Task: estimate the GAM result for a Ta4Pt5Zn(101) slab (#123) (11.1 Å thick layer).
Answer: electronic density of states near the Fermi level (within about 0.2 eV) 0.715 states/eV per atom

Q: What does DFT-r2SCAN give for Zr_In in indium bismuthide (#129) (1 out of 16) (remark: doubtful: it includes the strain energy of another functional's geometry)?
A: The ΔE_sub is 0.65 eV.

Q: What does DFT-PBEsol give for Mn10FeNiCo8 (I4/mmm)?
A: The formation energy per atom is 0.04 eV atom⁻¹.

Task: estimate the DFT-PBEsol result for the (010) surface of Hf2TiC2 (C2/m) (9.2 Å film).
Answer: surface energy γ 1.93 J m-2

Q: What does PET-OMat-S (machine-learned potential) give for a neutral Mn-on-Sn antisite (8-fold site) in Mn2Pd7Sn3 (I4/mmm) (24-atom cell, from the pure elements) (remark: doubtful: it relaxed to a cell whose proportions differ from the given one's by over 8%)?
A: The formation enthalpy is 0.91 eV.

Task: estimate the DFT-r2SCAN result for P substituting for S in Pb3SSeTe (C2/m) (1 in 6).
Answer: lattice constant a 14.56 Å, unit-cell parameter b 4.408 Å, unit-cell parameter c 12.41 Å, mean distance between the dopant and its 6 nearest neighbours 2.956 Å and per-atom volume change ΔV/V0 -0.496 %

Task: estimate the DFT-HSE06 result for a B19 TiAu(100) slab (#51) (18.4 Å thick layer).
Answer: vacuum work function 4.23 eV

Task: estimate the DFT-HSE06 result for a neutral H interstitial in BaSrSe2O6 (R-3) (30-atom cell, from the pure elements).
Answer: formation enthalpy 0.60 eV